Computed values

Crystal & Space group & System & Functional & Remark & Result \\
\hline
Co3 Ge4 Y2 Zn1 & C222, orthorhombic & - & r²SCAN & - & density of states within about 0.4 eV of the Fermi level 0.571 states/eV per atom; spin polarisation near the Fermi level -10.78 %; largest spin moment on one atom 1.598 μB \\
(110)-oriented Ni1 P1 S1 surface & P2$_1$/c, monoclinic & d$_{slab}$ = 7.7 Å & TM & - & work function 5.12 eV \\
Cd1 Mg1 S3 Se1 Zn2 & Cm, monoclinic & - & GGA-PBEsol & - & mean electron mass 0.15 electron masses \\
(010)-oriented Cd2 Hg3 S3 Se2 surface & Imm2, orthorhombic & d$_{slab}$ = 6.3 Å & r2SCAN+D3(BJ)-ATM & - & ionization potential 5.57 eV \\
Rb2 Se5 V1 & C2, monoclinic & - & r2SCAN+rVV10 & not the ground state & net moment 0.12 μB per atom \\
Ca2 Fe1 O8 Pt1 Sr2 & Amm2, orthorhombic & - & r2SCAN-L & doubtful: it includes the strain energy of another functional's geometry & energy of mixing from Sr4FePtO8 and Ca4FePtO8 in the Cmmm structure 10.83 meV/atom \\
(001)-oriented As1 Cd1 Na1 surface & Pnma, orthorhombic & d$_{slab}$ = 8.0 Å & WC & - & electron affinity 2.77 eV \\
Cs2 H2 S1 Se1 & P$\bar{1}$, triclinic & - & AM05 & doubtful & hole mass (harmonic mean over directions) 1.123 m_e \\
Ag1 Al5 Se8 & P$\bar{4}$2m, tetragonal & - & GW (G0W0 from PBEsol) & - & calculated band gap 2.33 eV \\
Ge1 Hf1 & Fm$\bar{3}$m, cubic & As at the Ge position, 1 in every 16 substituted & r²SCAN & - & lattice constant a 5.417 Å; mean distance from the doped site to its 6 nearest neighbours 2.719 Å; change in volume per atom 0.009 % \\
Cd3 Se2 Te3 Zn2 & Cm, monoclinic & - & GGA-PBEsol & - & volume 29.0 Å³ per atom \\
(101)-oriented Ag4 Ca5 Pd1 surface & P4/mmm, tetragonal & d$_{slab}$ = 10.6 Å & r²SCAN & - & surface energy 0.79 J/m² \\
CaHOF & Pmn21 & (100) surface, 7.0 Å film & HSE & - & surface energy 0.73 J/m² \\
Ir3 Ru1 Sc4 & I4/mmm, tetragonal & neutral Sc vacancy defect, 32-atom simulation cell, with respect to the elemental phases & PET-MAD-S 1.6 (machine-learned potential) & - & defect formation energy 4.96 eV \\
Hf1 Lu1 O5 Sc1 & Cmc2$_1$, orthorhombic & Cl at the O position (site 2 of 5), 1 in every 20 substituted & r²SCAN & doubtful: two programs disagree under PBEsol & substitution energy 4.79 eV \\
C4 Hf2 Si1 Ti1 & P3m1, trigonal & - & r²SCAN & - & volume 13.8 Å³ per atom \\
Sr2PtIn6 & P-3m1 & (0001) surface, 12.6 Å film & r²SCAN & - & mean distance to the nearest neighbour 2.902 Å; distance between the film's outermost nuclei 10.06 Å; shortest distance between two atoms 2.738 Å \\
Co3 Fe5 Pt2 & P4/mmm, tetragonal & - & SevenNet-l3i5 (machine-learned potential) & - & shear modulus (Hill average) 40.14 GPa; Young's modulus (Hill average) 107.3 GPa; elastic constant C11 151.3 GPa; elastic constant C12 62.14 GPa; elastic constant C13 116.4 GPa; elastic constant C33 148.6 GPa \\
Ag3 As1 K3 Sb1 & R3m, rhombohedral & - & GGA-PBEsol & - & bulk modulus 24 GPa \\
Au5 W1 Zn2 & Fmmm, orthorhombic & - & GGA-PBEsol & - & volume 16.1 Å³ per atom \\
Mn1 Si2 & I4/mmm, tetragonal & - & SevenNet-0 (machine-learned potential) & - & bulk modulus 248 GPa \\
In2 S4 Sc1 & Imma, orthorhombic & neutral Sc vacancy defect, 28-atom simulation cell, with respect to the elemental phases & optB88-vdW & doubtful: it includes the strain energy of another functional's geometry & defect formation energy 3.71 eV \\
(010)-oriented Ag1 Ba1 La1 S3 surface & P2$_1$/m, monoclinic & d$_{slab}$ = 4.2 Å & HSE & - & electron affinity 1.75 eV \\
FeB2O4 & C2/c & neutral O vacancy (3-fold site), 28-atom cell, from the pure elements & GGA-PBEsol & not the ground state & defect formation energy 6.40 eV \\